orthorhombic Y₂MnTe₇ in Cmcm, #63 was studied in r2SCAN+rVV10, where its E_f equals -1.0 eV atom⁻¹.
TiAl5 in P2/m was studied in r2SCAN, where its E_f equals -0.2 eV atom⁻¹.